{"compound": "zirconium adatom on aluminum (100)", "method": "r2SCAN+rVV10", "energy change on exchange with a surface atom [eV]": -1.699}
{"compound": "a single W adatom on Ta(110) with Bi in a quarter of its top layer", "method": "r2SCAN+rVV10", "remark": "a lower site may have been missed; the adatom is metastable, as it's lower once it enters or rearranges the surface; probably depends on the cell's size; the added element's arrangement is assumed", "energy change on exchange with a surface atom [eV]": -0.165}
{"compound": "cobalt adatom on platinum (100)", "method": "r2SCAN+rVV10", "energy change on exchange with a surface atom [eV]": 0.384}